tetragonal IrOs (P4/nmm), (102) surface; RPBE (remark: on (102), next to Ir and Os); DFT-RPBE energy of side-by-side N$_2$ dissociation products -0.99 eV